Computed values

1. BiRu2O6 (P-31m): HSE calculated VBM–CBM gap 0.7 eV
2. In4Sb2O9 (Pbam): HSE calculated VBM–CBM gap 3.4 eV
3. CaHI (P4/nmm): r2SCAN+rVV10 calculated VBM–CBM gap 3.6 eV
4. PbMg4Ti5O16 (Cm): r2SCANh calculated VBM–CBM gap 3.4 eV
5. YBi15O24 (Pm): HSE calculated VBM–CBM gap 2.6 eV
6. Ba3AgCr4(PO4)8 (P1): HSE calculated VBM–CBM gap 1.9 eV
7. UHfN2 (I41/amd): r²SCAN calculated VBM–CBM gap 0.0 eV
8. Hg5In2S8 (C2): HSE calculated VBM–CBM gap 1.2 eV